| Compound | Symmetry | expt. | Method | Anisotropic Eliashberg T_c (r2SCAN) [K] |
|---|---|---|---|---|
| orthorhombic PdTe2 | No. 58 | PdTe2 (C6, P-3m1): superconducting temperature 1.69 K | anisotropic Eliashberg theory in r²SCAN | 1.4 |